Computed values

Rb4I3BrF4 (Amm2, #38) by hybrid DFT (HSE06) -> alloy formation enthalpy from the I4/mmm parent compounds RbIF and RbBrF -8.791 meV per atom